Simulation summary

CaMo6S8 (R-3, No. 148), Ca_Mo + Mo_Ca antisite pair, charge: 0 | r²SCAN (remark: ends as another defect, in which an exchanged atom lies far from the site that it was given) | site-exchange energy for two neighboring atoms 4.16 eV
C2CoEr (Amm2), Co–Er antisite pair, charge: 0 | r²SCAN | site-exchange energy for two neighboring atoms 6.93 eV
VSiP (C2/m), Si and V on each other's sites, charge: 0 | r²SCAN | site-exchange energy for two neighboring atoms 4.36 eV
LaY7O12 (I2_12_12_1, No. 24), La_Y + Y_La antisite pair, charge: 0 | r²SCAN | site-exchange energy for two neighboring atoms -0.05 eV
LaMgGa (P-62m), Ga and Mg on each other's sites, charge: 0 | r²SCAN | site-exchange energy for two neighboring atoms 1.02 eV
Sn5O6 (P2_1/c, No. 14), O_Sn + Sn_O antisite pair, charge: 0 | r2SCAN+rVV10 (remark: ends as another defect, in which an exchanged atom lies far from the site that it was given) | site-exchange energy for two neighboring atoms 6.66 eV
MnFe3 (P63/mmc), Fe and Mn on each other's sites, charge: 0 | r²SCAN | site-exchange energy for two neighboring atoms 0.00 eV
Nb2CS MAX phase, C_S + S_C antisite pair, charge: 0 | r²SCAN | site-exchange energy for two neighboring atoms 2.65 eV